Simulation summary

Cu1 Ga1 Ti6 (P4/mmm, #123) was studied in DFT (r2SCAN), where its maximum on-site magnetic moment equals 1.34 μ_B, its magnetization equals 0.53 T, its absolute value of the spin polarization at E<sub>F</sub> equals 31 % and its energy of the lowest non-ferromagnetic order relative to the ferromagnetic state equals 41 meV per magnetic atom.

La2 Mo2 O9 (P1, #1) was studied in DFT (r2SCAN), where its density equals 5.49 g cm⁻³, its energy above the convex hull of competing phases equals 18 meV atom⁻¹ and its energy of cohesion equals 6.31 eV atom⁻¹.

Within DFT (r2SCAN), Y5AsP3 (Cm) is found to have a density of 4.47 g cm⁻³, an energy above the convex hull of competing phases of 24 meV atom⁻¹, an energy of cohesion of 5.37 eV atom⁻¹ and an electronic density of states at the Fermi level N(E<sub>F</sub>) of 0.26 per eV per atom.

FrMoO3F (P41) was studied in hybrid DFT (HSE06), where its calculated E<sub>g</sub> equals 3.71 eV.